DFT results

Zn8LaMg4 (C2/m), cadmium on the magnesium site, 1 in 8 | vdW-DF (remark: doubtful: it includes the strain energy of another functional's geometry) | energy of substitution 0.12 eV
WTi2C2 (R3m), niobium on the titanium site (3-fold site), 1 in 14 | GGA-PBEsol | energy of substitution 0.25 eV
La12In3Ga (P4/mmm), Hf substituting for La (site 3 of 5), 1 in 24 | SG4 (remark: doubtful: it includes the strain energy of another functional's geometry) | energy of substitution 0.85 eV
Bi4As2S3 (P-3m1), tellurium on the sulfur site (3-fold site), 1 in 12 | rVV10 | energy of substitution 0.39 eV
SnRhZr (P-62c), silver on the rhodium site (9-fold site), 1 in 12 | GGA-PBEsol | energy of substitution 2.18 eV
AlZn7 (P-6m2), indium on the zinc site (site 3 of 3), 1 in 21 | DFT-LDA (remark: doubtful: it includes the strain energy of another functional's geometry) | energy of substitution 0.77 eV
ordered Zr0.5Ti0.5Te2 (P2/m), indium on the titanium site, 1 in 4 | r2SCAN-L (remark: doubtful: it includes the strain energy of another functional's geometry) | energy of substitution 1.94 eV
Ca8As5P (I-4), Si substituting for As (site 1 of 2), 1 in 10 | r2SCAN+SOC (remark: doubtful: it includes the strain energy of another functional's geometry) | energy of substitution 2.31 eV
Sc4As3Se (Cmmm), sulfur on the selenium site, 1 in 4 | GGA-PBEsol | energy of substitution -0.47 eV
SnPb2Se2Te (P3m1), bismuth on the tin site, 1 in 4 | TM (remark: doubtful: it includes the strain energy of another functional's geometry) | energy of substitution 0.61 eV
AlRu4Ti3 (Pmmm), iron on the ruthenium site (next to 4 Al and 4 Ti), 1 in 16 | r²SCAN | energy of substitution 1.40 eV
TbIrSi3 (I4mm), Ni substituting for Ir, 1 in 5 | GGA-PBEsol | energy of substitution 0.74 eV
TiPt3Te8 (P-3m1), Sb substituting for Pt (site 1 of 2), 1 in 12 | r²SCAN (remark: doubtful: it includes the strain energy of another functional's geometry) | energy of substitution 1.47 eV
SrIr2In2 (I4/mmm), Cd substituting for In, 1 in 10 | HSE | energy of substitution 0.62 eV
AlV2C MAX phase, chlorine on the carbon site, 1 in 8 | DFT-LDA (remark: doubtful: it includes the strain energy of another functional's geometry) | energy of substitution 2.71 eV
RuSc2Mg3 (P4/mmm), calcium on the magnesium site (next to 12 Mg), 1 in 27 | GGA-PBEsol | energy of substitution 0.11 eV
SnCo2Mn (Fm-3m), zinc on the cobalt site, 1 in 16 | GGA-PBEsol | energy of substitution 0.97 eV
Sn2Ge7Si7 (Pm), Pb substituting for Sn (next to 3 Ge and 1 Si), 1 in 4 | SevenNet-0 (machine-learned potential) | energy of substitution 0.83 eV
ZnKAs (P-6m2), silicon on the arsenic site, 1 in 12 | r²SCAN (remark: doubtful) | energy of substitution 2.08 eV
ordered In0.75Ga0.25Sb (C2), tellurium on the antimony site (site 1 of 2), 1 in 12 | mBEEF (remark: doubtful: it includes the strain energy of another functional's geometry) | energy of substitution -0.22 eV
Co4MoTi5 (P4/mmm), hafnium on the titanium site (site 2 of 3), 1 in 20 | HSE | energy of substitution 0.16 eV
Nb3TiB4 (Pmm2), gallium on the boron site (site 4 of 4), 1 in 16 | OFR2 (remark: doubtful: it includes the strain energy of another functional's geometry) | energy of substitution 2.13 eV
ordered Cd0.5Hg0.5Se0.25Te0.75 (Pmm2), bismuth on the tellurium site (site 1 of 2), 1 in 12 | PET-OMat-S+D3(BJ) (machine-learned potential) | energy of substitution 1.37 eV
RhIrY2 (Fm-3m), silver on the iridium site, 1 in 8 | SevenNet-l3i5 (machine-learned potential) | energy of substitution 1.01 eV